Calculated properties

anatase TiO2(001) surface hydroxylated with 4.7 singly coordinated (terminal) OH per nm², reaction O-H* + SiCl4 → O-SiCl3* + HCl (first ligand exchange), slab model with a 1.28 nm² lateral cell by rev-vdW-DF2//r2SCAN+rVV10 (remark: not checked against measurements) => energy of reaction from isolated reactants to isolated products, at the best site identified -0.44 eV
loss of one H atom from adsorbed CH3CCH3 to the surface, forming CH3CCH2* and H*, on Al-terminated Ni2Al3(10-11) by rev-vdW-DF2 (remark: not checked against measurements) => reaction energy with each species adsorbed separately 0.09 eV
Si(100)-(2×1), with one F on each dimer atom, etch step (*Si)SiF3 + Cl(g) → *Si• + SiClF3(g) (Cl• breaking the last Si-Si back bond; once the site has reacted with 2 F2), 1.18 nm² cell by HSE06-D3(BJ)//r2SCAN+rVV10 with a ωB97M-V cluster correction (remark: not checked against measurements; its electronic state is in doubt; without the halogen atom's spin-orbit coupling) => ΔE_rxn (separated reactants → adsorbed products, before desorption) -2.80 eV
Al(CH3)3Cl* + TiCl3* → Al(CH3)2Cl* + Ti(CH3)Cl3* step on the (110) surface of Al3Ti with Al termination by rev-vdW-DF2 (remark: this method puts whole depositions too far uphill; an adsorbate has partly split) => reaction energy with each species adsorbed separately -0.68 eV